| compound | space group | case | theory | distance from tungsten to the furthest atom in its first coordination sphere [Å] | strain perpendicular to the (001) plane [%] |
|---|---|---|---|---|---|
| WTi3O8 | C2/m, monoclinic | under biaxial strain of +2% in the (001) plane | r2SCAN | 2.007 | -2.592 |